Computed values

Formula & Symmetry & Functional & Density [g/cc] & ΔE vs. competing phases [meV per atom] & Atomisation energy per atom [eV per atom] \\
\hline
NiCrO₃ & R3c, No. 161 & r2SCAN+rVV10 & 5.71 & 21 & 5.25 \\
LaMgAuSb₂ & P3m1, No. 156 & r2SCAN+rVV10 & 7.26 & 81 & 3.90 \\
SrCaF₄ & I4₁/amd, No. 141 & r²SCAN & 3.82 & 14 & 5.46 \\
BaSF & C2/m, No. 12 & r2SCAN+rVV10 & 4.67 & -26 & 5.05 \\